DFT results

- Ca2Mg3ZnIn [P-1]: DFT-r2SCAN average bond length from In to its 10 closest atoms 3.155 Å